DFT results

formula & case & theory & remark & d$_{min}$(H–Mo), adsorbate H to surface Mo [angstrom] \\
\hline
adsorbed H atom on CH$_3$-precovered Mo(321), CH$_3$ precoverage 7.2 × 10¹⁴ cm⁻² & surface cell area 1.11 nm² & rev-vdW-DF2 & the search may have missed a lower arrangement of the layer & 1.96 \\